DFT results

| compound | symmetry | theory | m$_{orb}$(Pt) for M ∥ [0.27 0 1] [μ_B] | Pt orbital magnetic moment (spin quantization axis along [4 0 $\bar{1}$]) [μ_B] |
|---|---|---|---|---|
| PtNi$_{6}$ | No. 12 | r²SCAN+SOC | 0.078 | 0.075 |